We ran rev-vdW-DF2//r2SCAN+rVV10 on the reaction Al (adatom) + Ga (top layer) → Al (top layer) + Ga (adatom) (incorporation of an adatom) on clean (110)-oriented GaSb surface (surface supercell of 1.58 nm²) (remark: not checked against measurements) and found that its E_inc (negative = favorable) is -0.38 eV.